First-principles data

| crystal | symmetry | case | functional | calculated direct band gap [eV] |
|---|---|---|---|---|
| Ga2InAs2Sb(100) surface | I-4m2, No. 119 | 6.3 Å film | HSE12 | 1.217 |